Simulation summary

## SrYLiSe3 (Cmcm)
DFT-r2SCAN results
average volume per atom: 25.1 Å3/atom

## HgZn₇S₆Te₂ (#156), +3% biaxial strain in the (0001) plane, other dimensions held
DFT-HSE06 results
theoretical energy gap: 0.94 eV

## strontium copper germanide SrCuGe₂ (#166)
DFT-PBEsol results
minimum optical phonon frequency ω_min at the Γ point (imaginary modes negative): 102.4 cm^-1
phonon resistivity ρ_ph perpendicular to c at T = 300 K: 18.14 μΩ cm
c-axis electron-phonon resistivity at 300 K: 27.73 μΩ cm
λ_e-ph: 0.398
mean free path of electrons at 300 K: 8.986 nm

## cadmium zinc sulfide Cd₃ZnS₄ (#215)
DFT-PBEsol results
remark: doubtful
static dielectric constant ε_0: 9.7

## chalcopyrite AgGaS2 (I-42d)
r2SCAN0+SOC results
theoretical energy gap: 3.23 eV
experiment: band gap 2.73 eV

## calcium bismuth oxide Ca₄Bi₆O₁₃ (#38)
DFT-r2SCAN results
minimum optical phonon frequency ω_min at the Γ point (imaginary modes negative): 44.15 cm^-1

## RbIrTe2 (P63/mmc)
SCAN results
theoretical energy gap: 1.04 eV

## Pb2SbBr (R-3m)
DFT-HSE06 results
remark: doubtful: the gap is so narrow that the bands may be crossed or inverted
theoretical minimum vertical band gap: 0.108 eV

## TaMn₄Ru intermetallic (#216), -1% biaxial strain in the (111) plane
BEEF-vdW results
average volume per atom: 12.3 Å3/atom

## strontium molybdenum oxide Sr₂MoO₅ (#5), at 6 GPa
DD-PBE0 results
theoretical minimum vertical band gap: 5.798 eV

## RbClF₆ (#166)
DFT-PBEsol results
C13: 6.56 GPa
C33: 33.27 GPa
C44: 3.84 GPa
ν_H: 0.318
polycrystalline longitudinal sound velocity: 2.637 km s⁻¹
polycrystalline transverse sound velocity: 1.363 km s⁻¹

## TeOBr₂ (#29)
HSE06+D3(BJ) results
remark: doubtful: it relaxed to a cell whose proportions differ from the given one's by over 8%; without LO-TO splitting
highest phonon wavenumber at q = 0 (without LO–TO splitting): 766 cm^-1

## SrBiBS4 (C2/m), -1.2% biaxial strain in the (100) plane
MS1 results
theoretical energy gap: 1.96 eV

## TiIrCuAl₆ intermetallic (#99)
PBEsol+DMFT results
largest screened d-shell local moment in the paramagnetic phase: 0.202 μ_B
maximum instantaneous local moment of a d shell: 1.697 μ_B
quasiparticle mass enhancement: 1.096

## strontium nickel fluoride SrNi₂F₆ (#162)
PBEsol+SOC results
maximum spin magnetic moment on a single atom: 1.666 μ_B
maximum magnitude of the site-projected orbital moment: 0.159 μ_B

## Ir2PtNi (I-4m2), +1.5% biaxial strain in the (001) plane
DFT-r2SCAN results
remark: without LO-TO splitting
highest phonon wavenumber at q = 0 (without LO–TO splitting): 218 cm^-1

## Hf₅Pd₃ intermetallic (#123), on the lattice of Hf5Ni3
DFT-PBEsol results
remark: without LO-TO splitting
highest phonon wavenumber at q = 0 (without LO–TO splitting): 191 cm^-1

## WPtAg intermetallic (#129), +1.2% biaxial strain in the (001) plane
PET-OMat-S (machine-learned potential) results
strain energy per atom: 4.412 meV per atom
average in-plane normal stress (+ tensile, − compressive): 3.513 GPa

## rhombohedral Bi (#166), +1.6% biaxial strain in the (11-20) plane
DFT-r2SCAN results
remark: without LO-TO splitting
highest phonon wavenumber at q = 0 (without LO–TO splitting): 115 cm^-1
experiment: unstrained Bi (rhombohedral, R-3m): highest zone-centre phonon 100 cm⁻¹ (inelastic neutron scattering)

## calcium telluride CaTe (#194), at 1.5 GPa
DFT-r2SCAN results
minimum optical phonon frequency ω_min at the Γ point (imaginary modes negative): 89.72 cm^-1
relative permittivity ε_r (electronic contribution, averaged over directions): 5.961
static refractive index n(0) averaged over directions: 2.442
birefringence n_∥ − n_⊥ relative to the optic axis: 0.008

## GaAl2As2Sb (Imm2)
DFT-r2SCAN results
remark: doubtful
electron effective mass: 0.36 m₀

## scandium aluminum nitride Sc₅Al₃N₈ (#166)
DFT-r2SCAN results
enthalpy of formation: -1.84 eV per atom

## vanadium cobalt selenide V₆CoSe₂ (#189)
DFT-r2SCAN results
enthalpy of formation: -0.22 eV per atom

## barium palladium oxide BaPdO₃ (#186)
GW (G0W0@r2SCAN) results
theoretical energy gap: 3.22 eV